Simulation summary

CdSn5TeS5 (Cm) by BEEF-vdW → CBM effective mass 0.24 mₑ
Cd2S5Sn3 (C2/m) by DFT (r2SCAN) (remark: doubtful: the gap is so narrow that the bands may be inverted) → CBM effective mass 0.26 mₑ
As2Ge3P (C2/m), 2D sheet, 2 layers thick by r2SCAN+D3(BJ) → CBM effective mass 0.29 mₑ
Cd6Pb2SSe4Te3 (Fmm2) by DFT (r2SCAN) → CBM effective mass 0.27 mₑ
GeLi2O2S (Cc) by DFT (r2SCAN) → CBM effective mass 0.43 mₑ
Tl2InN3O6 (C2) by DFT-PBEsol → CBM effective mass 0.92 mₑ
AlGaMgSe3Te (P1) by SCAN+rVV10 (remark: doubtful: the cell isn't fully relaxed) → CBM effective mass 0.24 mₑ
InGa2TeSe2 (Cm), sheet, 1 layer by HSE12s → CBM effective mass 0.18 mₑ
Bi4S2Sb2Te7 (P1) by rVV10 (remark: doubtful: the gap is so narrow that the bands may be inverted) → CBM effective mass 0.12 mₑ
B2NP (P-4m2) by DFT (r2SCAN) → CBM effective mass 0.32 mₑ
CsKS (P4/nmm) by DFT (LDA) → CBM effective mass 0.35 mₑ
Cl5LiSn2 (P1) by DFT-PBEsol → CBM effective mass 0.65 mₑ
AlSF (P3m1) by HSE06+D3 (remark: doubtful) → CBM effective mass 0.45 mₑ
At2Cd (R-3m) by r2SCAN+D3(BJ) (remark: doubtful) → CBM effective mass 0.14 mₑ
AgAlCdHgS4 (Ama2) by DFT-PBEsol → CBM effective mass 0.13 mₑ
Na2Pb2S3 (C2/m) by DFT (LDA) → CBM effective mass 0.46 mₑ
CuLi5O4 (C2/m) by DFT (r2SCAN) → CBM effective mass 1.18 mₑ
OPb (Pnma), 2D sheet, 4 layers thick by BEEF-vdW (remark: doubtful) → CBM effective mass 0.27 mₑ
As2Ga5P2Sb (C2) by HISS (remark: doubtful) → CBM effective mass 0.17 mₑ
Cu4GeMg2S5Se3Si (Cm) by DFT-PBEsol → CBM effective mass 0.17 mₑ
GeS4Se6Sn4 (Cm), 2D sheet, 1-layer-thick film by HISS → CBM effective mass 0.35 mₑ
MoTe2 (P-6m2) by DFT (LDA) (remark: doubtful) → CBM effective mass 0.61 mₑ
BaSr2La4O9 (R3) by DFT (r2SCAN) → CBM effective mass 0.59 mₑ
Sc5GaN6 (C2/m) by DFT (r2SCAN) (remark: doubtful) → CBM effective mass 0.32 mₑ
S3Sb2 (P21/m) by r2SCAN+D3(BJ) → CBM effective mass 0.31 mₑ
NaSr2Pb2B3N6 (Fmmm) by DFT-PBEsol → CBM effective mass 0.49 mₑ
B4C4LiNa3 (P-6m2) by DFT (r2SCAN) (remark: doubtful: the gap is so narrow that the bands may be inverted) → CBM effective mass 0.30 mₑ
F6SnSr (Fm-3m) by r2SCAN+D3(BJ) → CBM effective mass 0.71 mₑ
MgS (Cmc21) by DFT (r2SCAN) → CBM effective mass 0.28 mₑ
Br6K5Rb (Cm) by r2SCAN+D4 → CBM effective mass 0.39 mₑ
TlHgInBr5Cl (P1) by DFT-PBEsol (remark: doubtful: this method may have relaxed the cell to another structure than the given one) → CBM effective mass 0.56 mₑ
CuNbO3 (P-1) by hybrid DFT (HSE06) → CBM effective mass 1.41 mₑ